Calculated properties

Task: estimate the rev-vdW-DF2 result for a neutral Ca monovacancy in hexagonal CaPd2Sn (No. 194) (32-atom supercell, elemental reference states) (remark: doubtful: it includes the strain energy of another functional's geometry).
Answer: defect formation energy 3.21 eV

Task: estimate the SevenNet-0 (machine-learned potential) result for orthorhombic GaIn3La4Zn8 (No. 42).
Answer: transverse speed of sound in a polycrystal 1.114 km/s and elastic Debye temperature 134.2 K

Task: estimate the optB88-vdW result for neutral antisite Ta on the Mo sublattice in trigonal MoS3SeTa (No. 164) (36-atom supercell, elemental reference states) (remark: doubtful: it includes the strain energy of another functional's geometry).
Answer: defect formation energy -0.84 eV

Task: estimate the TM result for W substituting for Sc in Sc2NbSi2 (P4/mbm) (1 in 12).
Answer: density of states within about 0.4 eV of the Fermi level 0.732 states/eV per atom